Simulation summary

amorphous In-Ga oxide (In:Ga = 1:1), Ga atom (neighbours O at 1.89, 1.89, 1.93 and 1.97 Å; H at 1.65 Å; nearest metal Ga at 3.00 Å; 1.65 Å from the defect) at interstitial H (charge -1; as H on metal; nearest metals Ga at 1.7 Å, Ga at 2.2 Å, In at 2.3 Å, In at 2.9 Å and Ga at 3.1 Å)
functional: HSE06 on r2SCAN geometries
remark: such values missed their lab check; a learned potential made the glass; usually not the lowest form at this charge; includes a lasting rearrangement of the glass
quadrupole coupling C_Q of ⁷¹Ga: 23.8 MHz
field-gradient asymmetry η: 0.45

hydroxylated α-Al2O3(0001), with 15.3 bridging OH per nm², reaction O-H* + O-Si(OEt)3* → (O)2Si(OEt)2* + EtOH (later ligand exchange; following O-H* + Si(OEt)4 → O-Si(OEt)3* + EtOH; the grafted Si is bonded to one O of the surface), 1.37 nm² cell
functional: transition-state theory on HSE06-D3(BJ)//r2SCAN+rVV10
remark: r2SCAN+rVV10 missed its lab check on barriers
log10 of the rate constant of crossing the barrier in s⁻¹ (100 °C): -2.8
log10 of the rate constant of crossing the barrier in s⁻¹ (200 °C): 0.4
log10 of the rate constant of crossing the barrier in s⁻¹ (300 °C): 2.4
log10 of the rate constant of crossing the barrier in s⁻¹ (400 °C): 3.9

freestanding (100)-oriented tetragonal ZrO₂ (P42/nmc) thin film with a thickness of 8 cation layers, indexed on a 3.6 × 3.6 × 5.2 Å cell, with 3 NH3 taken up on each face per 37 Å² cell
functional: r2SCAN+rVV10
remark: not checked against measurements
mean bond length of NH2 bound to 1 cation (at the surface): 2.17 Å
mean Bader charge of NH2 bound to 1 cation (at the surface): -0.66 e
mean Bader charge of NH3 bound to no cations (at the surface): -0.01 e
mean bond length of NH3 bound to 1 cation (at the surface): 2.35 Å
mean Bader charge of NH3 bound to 1 cation (at the surface): 0.04 e
mean bond length of O bound to 3 cations (at the surface): 2.12 Å

diamond-cubic Ge (space group Fd-3m), Rh on Ge's site, net spin 0 μB at charge +1 and 1 μB at charge 0
functional: DD-r2SCAN
mass-weighted displacement ΔQ between the charge states (+1/0): 2.88 amu^½ Å
largest displacement of an atom between the charge states (+1/0): 0.12 Å